When ThK2S3 (C2/m) is calculated with r2SCAN+rVV10, the bulk modulus K is 38 GPa.